Calculated properties

Formula & System & Theory & Remark & Result \\
\hline
Co at the Σ13 symmetric tilt grain boundary of fcc Cu with boundary plane (510) and tilt axis [001] & site of lowest segregation energy, one solute atom per 0.98 nm² & r2SCAN meta-GGA & - & shortest Co-Cu distance from the solute 2.59 angstrom; Co solute charge from Bader analysis 0.32 e; atomic magnetic moment of the Co solute, Hirshfeld partitioning 2.00 Bohr magnetons; V_Vor(Co solute) 14.6 Å³ \\
Co at the coincidence-site-lattice interface Cu(111)/bcc Ta(110) & most stable site, one solute atom per 0.78 nm², matched at 14:10 surface cells, rotated by 10.2°, Ta strained by 3.1% and -2.7% & r2SCAN meta-GGA & an idealized interface, with no sites tried inside the Ta & shortest Co-Cu distance from the solute 2.41 angstrom; shortest Co-Ta distance from the solute 2.56 angstrom; Co solute charge from Bader analysis -0.14 e; atomic magnetic moment of the Co solute, Hirshfeld partitioning 1.64 Bohr magnetons; V_Vor(Co solute) 12.7 Å³ \\